DFT results

* Al₂AsSb in F-43m, No. 216, -1.5% biaxial strain in the (001) plane: LDA computed smallest direct gap 0.342 eV
* KBiHf₂O₆ in I-42m, No. 121: HSEsol computed smallest direct gap 3.537 eV